Q: What does HSE06+D3 give for InLuCl2Br4 (C2)?
A: The theoretical smallest direct gap is 4.145 eV.

Task: estimate the GFN1-xTB (tight binding) result for B7N3P3As (Imm2) (+1.6% [001] uniaxial strain).
Answer: theoretical smallest direct gap 2.454 eV